{"compound": "β-Si3N4(0001) functionalized with NH2 at 6.0/nm² and NH at 6.0/nm²", "system": "band of the symmetric N-H stretch of weakly hydrogen-bonded NH2 bonded to Si (one mode per cell) at the reacting site before the step N-H* + SiHCl3 → N-SiHCl2* + HCl, cell covering 1.5 square nanometres", "method": "DFT (PBEsol)", "remark": "not checked against measurements; rough, from few k-points", "infrared intensity (per cell, summed over both in-plane directions) [km/mol]": 230}
{"compound": "hydroxylated α-Al2O3(0001) surface with 15.3 bridging OH groups per nm²", "system": "band of the O-H stretch of hydrogen-bonded OH bonded to two Al (one mode per cell) at the reacting site after the step O-H* + HfCl4 → O-HfCl3* + HCl, cell covering 1.4 square nanometres", "method": "r2SCAN+rVV10", "remark": "not checked against measurements; the product may have lower forms", "infrared intensity (per cell, field normal to the surface) [km/mol]": 68}
{"compound": "Q³ α-cristobalite SiO2(101) surface (4.9 SiOH nm⁻²)", "system": "band of the bend of OH bonded to Si (mixed with the Si-O stretch of OH bonded to Si; motion of the slab's own bonds; 2 modes per cell) at the reacting site after the step O-HfI3* + H → O-HfI2* + HI (earlier: HfI4 binds at O-H and loses I as HI), cell covering 1.6 square nanometres", "method": "DFT (PBEsol)", "remark": "not checked against measurements; the product may have lower forms", "infrared intensity (per cell, field normal to the surface) [km/mol]": 46}
{"compound": "hydrogen-terminated Si(001) 2×1 surface", "system": "band of the scissor of BH2 bonded to two Si (one mode per cell) at the reacting site after the step BH3(g) + H* → BH2* + H2(g) (at a surface Si atom), cell covering 2.4 square nanometres", "method": "DFT (PBEsol)", "remark": "not checked against measurements; other bonds also changed, which the equation doesn't show; the product may have lower forms", "infrared intensity (per cell, field normal to the surface) [km/mol]": 2.9}
{"compound": "clean Ru(0001) surface", "system": "band of the umbrella of CH3 bonded to C (2 modes per cell) at the reacting site after the step AlMe2(OiPr) → AlMe(OiPr)* + Me*, cell covering 1.0 square nanometres", "method": "DFT (PBEsol)", "remark": "not checked against measurements; the product may have lower forms", "infrared intensity (per cell, field normal to the surface) [km/mol]": 11}
{"compound": "amorphous InGaZnO4 with 6.9 OH/nm²", "system": "band of the W-O stretch of O bonded to Ga and W (mixed with the Ga-O stretch of O bonded to Ga and W; one mode per cell) at the reacting site after the step O-WF5* + H2O → O-WF4(OH)* + HF (earlier: WF6 binds at O-H and loses F as HF), cell covering 1.2 square nanometres", "method": "DFT (PBEsol)", "remark": "not checked against measurements; one small patch, and a learned potential made the glass; the product may have lower forms; rough, from few k-points", "infrared intensity (per cell, summed over both in-plane directions) [km/mol]": 380}
{"compound": "hydroxylated (001) surface of monoclinic HfO2 with 7.6 bridging OH groups per nm²", "system": "band of the antisymmetric Hf-O stretch of O bonded to three Hf (the 2nd highest in wavenumber of 3 such; one mode per cell) at the reacting site after the step O-H* + O-HfCl3* → (O)2HfCl2* + HCl (earlier: HfCl4 binds at O-H and loses Cl as HCl; one surface proton had also moved), cell covering 1.1 square nanometres", "method": "r2SCAN+rVV10", "remark": "not checked against measurements; the product may have lower forms", "infrared intensity (per cell, field normal to the surface) [km/mol]": 0.1}
{"compound": "otherwise clean Si0.75Ge0.25(001)-2×1", "system": "band of the Si-H stretch of SiH bonded to three Si (one mode per cell) at the reacting site before the step Cl* + H* → HCl(g) (at the two atoms of one dimer (Si-Cl and Si-H)), cell covering 2.4 square nanometres", "method": "DFT (PBEsol)", "remark": "not checked against measurements", "infrared intensity (per cell, field normal to the surface) [km/mol]": 9.0}
{"compound": "clean Mo(110) surface", "system": "band of the antisymmetric W-F stretch of F bonded to Mo and W (the higher in wavenumber of 2 such; one mode per cell) at the reacting site before the step WF4* → WF3* + F* (earlier: WF6 dissociates at its bond to F, then the fragment gives F to the face), cell covering 1.1 square nanometres", "method": "DFT (PBEsol)", "remark": "not checked against measurements", "infrared intensity (per cell, field normal to the surface) [km/mol]": 0.4}